Crystal & Space group & Case & Theory & Remark & Result \\
\hline
antiferrodistortive strontium titanium oxide & - & Cr substituting for Ti (CrTi), charge +1, spin 1/2, about C1 symmetry, nucleus: O with 1 Ti at 1.83 Å, 1 Cr at 2.11 Å and 4 Sr at 2.70 to 2.77 Å, 2.11 Å from the atom with the most spin & r²SCAN on HSE06 geometries & some of the distortion may be the host's own & quadrupole coupling eQVzz/h of ¹⁷O -1.69 MHz; net spin on the atom (in its Voronoi cell) 0.011 electrons \\
reaction Ir(MeCp)(cod)* + O* → Ir(cyclo[CCH2CH2CHCHCH2CH2CH])(MeCp)* + OH* on Ir(111) precovered with 7.4 O per nm² & - & 1.61 nm² cell, cod: 1,5-cyclooctadiene & r²SCAN+rVV10//rev-vdW-DF2 & the same calculation in rev-vdW-DF2 missed its lab check on clean surfaces' barriers; includes a transfer of charge that depends on the cell, and is probably overstated & activation barrier from the separately adsorbed reactants 1.33 eV \\
clean Al(111) surface & - & surface Al atom (bonded to 9 Al, and to Al of the adsorbate; level with the adsorbate-free surface's top heavy atom; one of 3 alike) beside the adsorbed product of the step AlMe2* → AlMe* + Me* (earlier: AlMe3 monomer dissociates at its bond to Me), adsorbed at a surface density of 0.91 × 10¹⁴ per cm² & r²SCAN+rVV10 & the product may have lower forms & shortest bond length Al-Al 2.76 Å; longest bond length Al-Al 2.99 Å; bond length Al-Al (to the adsorbate) 2.61 Å \\
fluorite PtAl2(110) with a flat, clean surface & - & 148 Å² surface cell & PBEsol + Boltzmann transport & the same calculation in r2SCAN missed its lab check on pure metals & diffuseness 1 - p of electron scattering (share of drift momentum lost, 0 if specular) 0.358; added resistivity times thickness per surface of a thick film (averaged over current directions) 5.19 μΩ cm nm; added resistivity times thickness per surface of a thick film (current along [1-10]) 4.07 μΩ cm nm; added resistivity times thickness per surface of a thick film (current along [001]) 6.33 μΩ cm nm; diffuseness 1 - p of electron scattering (share of drift momentum lost, 0 if specular) (before relaxation) 0.284; added resistivity times thickness per surface of a thick film (if it were fully diffuse) 14.49 μΩ cm nm \\
ZrI3 on the Al-terminated (110) surface of D0₂₃ ZrAl3 & - & - & optB88-vdW//rev-vdW-DF2 & the same calculation in rev-vdW-DF2 missed its lab check & adsorption energy (negative if bound) -3.38 eV; formation energy (against Zr(s), HI(g) and H2(g)) -5.96 eV \\
surface reaction AlCl3* → AlCl2* + Cl* over NiAl(110) (Al/Ni termination) at an acac coverage of 2.4 per nm² & - & 1.64 nm² cell, acac: acetylacetonate & rev-vdW-DF2 & the saddle has no imaginary mode on a rigid slab & Al-Cl distance in the transition state (breaking bond) 2.34 Å; net Bader charge on the adsorbate in the transition state -0.28 e; zero-point correction to the forward barrier 0.00 eV \\
the reaction Si2H6* → SiH3SiH2* + H* on Si-terminated tetragonal MoSi2(112) precovered with 9.7 CO per nm² & - & 1.24 nm² cell & r²SCAN+rVV10//rev-vdW-DF2 & the same calculation in rev-vdW-DF2 missed its lab check on clean surfaces' barriers; the surface itself rearranges; the layer has a lower arrangement that the search missed; the layer rearranges into a higher form than its reference, and a lower one may exist; may include a further rebuilding of the surface; a lower path may have been missed; the top lies below the separated reactants or products & activation barrier from the adsorbed reactant 0.31 eV \\
atomic H adsorbed on Ru/Si-terminated CsCl-type RuSi(110) precovered with 6.2 N per nm² & - & 0.97 nm² of surface per periodic cell & rev-vdW-DF2 & the surface itself rearranges & net Bader charge on the adsorbate -0.13 e; work function change on adsorption 0.01 eV; highest harmonic wavenumber of the adsorbate 1813 cm-1 \\
amorphous SiO2 with 4.1 OH per nm² & - & band of the antisymmetric Hf-O stretch of O bonded to C and Hf (mixed with the O-C stretch of CH3 bonded to O; one mode per cell) at the reacting site before the step O-H* + O-Hf(OMe)3* → (O)2Hf(OMe)2* + MeOH (earlier: Hf(OMe)4 monomer binds at O-H and loses OMe as MeOH), 1.5 nm² cell & r²SCAN+rVV10 & such values missed their lab check in r2SCAN+rVV10; one small patch, and a learned potential made the glass; less sure, as it couples to atoms that were held & harmonic wavenumber 500 cm-1; harmonic wavenumber with D in place of H 472 cm-1 \\
amorphous mixed oxide of indium, gallium and zinc in the atomic proportions 3:2:1 & - & O atom (bonded to 2 In and 1 Zn; to 2 In and 2 Zn without the defect; 2.52 Å from the defect) at interstitial H (charge -1; as H on metal; nearest metals Zn at 1.8 Å, In at 1.8 Å, In at 2.7 Å, Zn at 3.3 Å and Zn at 3.3 Å) & HSE06 on r²SCAN geometries & such values missed their lab check; a learned potential made the glass; usually not the lowest form at this charge; the sign means little, as η is near 1 & quadrupole coupling C_Q of ¹⁷O 4.66 MHz \\
HfO2 & Pca21 & F on O's site next to Sr on Hf's site, charge 0, spin 1/2, on the O site with 3 Hf at a mean 2.10 Å, about C1 symmetry, nucleus: Hf with 7 O at 2.02 to 2.27 Å, 2.08 Å from the atom with the most spin & DD-PBE0 on HSE06 geometries & this charge is never the stable one; the electron may be partly the host's own & net spin on the atom (in its Voronoi cell) -0.013 electrons \\
monoclinic zirconium oxide & No. 14 & Co substituting for Zr (CoZr), charge -1, spin 2, about C1 symmetry, nucleus: Zr with 7 O at 2.05 to 2.29 Å, 3.82 Å from the atom with the most spin & r²SCAN on HSE06 geometries & not checked against measurements & quadrupole coupling eQVzz/h of ⁹¹Zr -25.8 MHz \\